Within HSE, C2ONCl (space group P-1) is found to have a computed energy gap of 4.89 eV.